Simulation summary

| crystal | system | functional | remark | result |
|---|---|---|---|---|
| a-WO3 surface (4.1 OH nm⁻²) representing the native oxide of tungsten | reaction Ru(C6H6)(chd) → Ru(C6H6)* + chd (Ru(C6H6)(chd) = (benzene)(1,3-cyclohexadiene)ruthenium), 10 Pa gas pressure, 1.46 nm² cell | transition-state theory on HSE06-D3(BJ)//r2SCAN+rVV10 | r2SCAN+rVV10 missed its lab check on sticking probabilities; a lower path may exist; from a constrained structure, not a true saddle; its electronic state is in doubt; may be too low, as electrons probably enter the slab's coarsely sampled conduction band; one patch of a glass that a learned potential made; with estimated vibrations | log10(net TOF / s⁻¹) at 150 °C, without competing reactions -9.6; log10(net TOF / s⁻¹) at 250 °C, without competing reactions -8.1; log10(net TOF / s⁻¹) at 350 °C, without competing reactions -7.0; log10(net TOF / s⁻¹) at 450 °C, without competing reactions -6.2 |
| Ga-Zn-O in the amorphous phase (Ga:Zn at. ratio 2:1) | O atom (bonded to 3 Ga; 2.68 Å from the defect) at interstitial H (charge -1; as H on metal; nearest metals Ga at 1.7 Å, Ga at 1.8 Å, Ga at 3.2 Å, Ga at 3.3 Å and Ga at 3.6 Å) | HSE06 on r2SCAN geometries | such values missed their lab check; a learned potential made the glass; usually not the lowest form at this charge; includes a lasting rearrangement of the glass | ¹⁷O quadrupole coupling C_Q (eQV_zz/h) 6.09 MHz |